r²SCAN run on Al3BP4 [P-43m] (remark: doubtful: it includes the strain energy of another functional's geometry) finished: mixing energy relative to AlP and BP in the F-43m structure = 171.8 meV per atom
PBEsol run on AlBP2 [P-4m2] (remark: doubtful: the cell and its end members may not have kept one structure) finished: mixing energy relative to AlP and BP in the F-43m structure = 259.8 meV per atom